Computed values

compound; symmetry; case; experimental value; functional; remark; E_surf [J m⁻²]
IrCoNiSi6; I4mm; (100) surface, 7.7 Å film; -; SevenNet-l3i5 (machine-learned potential); -; 1.31
Al₃Ni; C2/m; (010) surface, film thickness 8.3 Å; -; GGA-PBE; doubtful: it includes the strain energy of another functional's geometry; 1.09
α-Ta; -; (110) surface, film thickness 9.3 Å; Ta (Im-3m): mean surface energy = 2.5 J/m² (at the melting point); LDA; doubtful: it includes the strain energy of another functional's geometry; 2.72
Al2GaP2As; Imm2; (010) surface, 7.9 Å film; -; GGA-PBE; -; 0.76
Mo₂W; Fmmm; (001) surface, film thickness 6.7 Å; -; rev-vdW-DF2; -; 3.19
Sc₂Sb₂SeTe₅; Cm; (010) surface, film thickness 4.0 Å; -; GGA-PBE; doubtful: it includes the strain energy of another functional's geometry; 0.19
bcc Mo; -; (001) surface, film thickness 6.3 Å; Mo (Im-3m): mean surface energy = 1.96 J/m² (solid at melting point); PET-OMAD-S (machine-learned potential); -; 3.52
MgSiO3; C2/m; (001) surface, 11.0 Å film; -; GGA-PBEsol; -; 1.58
Al₂Zn; P3̄m1; (101̄0) surface, film thickness 12.1 Å; -; MACE-MPA-0 (machine-learned potential); -; 0.78
AlGaS₃; Cc; (010) surface, film thickness 9.6 Å; -; PW91; doubtful: it includes the strain energy of another functional's geometry; 0.48
InCu₂LaO₄; C2/m; (010) surface, film thickness 7.3 Å; -; GGA-PBE; -; 0.54
Ga₃PAsSb; Imm2; (100) surface, film thickness 10.1 Å; -; PET-OMat-S+D3(BJ) (machine-learned potential); -; 0.75
Nb₂CN; Pmmn; (001) surface, film thickness 12.5 Å; -; PET-OMAD-S (machine-learned potential); -; 2.01
LiCsS; P6₃/mmc; (112̄0) surface, film thickness 8.5 Å; -; r²SCAN; -; 0.33
CdTi; P4/nmm; (100) surface, film thickness 7.2 Å; -; GGA-PBE; -; 1.52
CoFe₂; Fmmm; (100) surface, film thickness 4.2 Å; -; SevenNet-0 (machine-learned potential); -; 2.32
δ-WN; P-6m2; (11-20) surface, 5.7 Å film; -; GGA-PBE; doubtful: it includes the strain energy of another functional's geometry; 1.64
Ti₄CN; I4̄m2; (100) surface, film thickness 6.2 Å; -; PET-OMat-S (machine-learned potential); -; 1.79
Al₂CO; P6̄m2; (112̄0) surface, film thickness 8.6 Å; -; LDA; -; 1.46
CdSb; Pbca; (010) surface, film thickness 8.3 Å; -; vdW-DF-cx; -; 0.50
MgCdTe₂; P3m1; (112̄0) surface, film thickness 9.1 Å; -; LDA; -; 0.37
AlGa₂NP₂; Imm2; (100) surface, film thickness 3.6 Å; -; GGA-PBE; doubtful: it includes the strain energy of another functional's geometry; 0.61
AuTlP₂; R3m; (112̄0) surface, film thickness 6.1 Å; -; GGA-PBEsol; -; 0.27
NaCl-type BaSe; -; (110) surface, film thickness 18.9 Å; -; PBE+D3; doubtful: it includes the strain energy of another functional's geometry; 0.71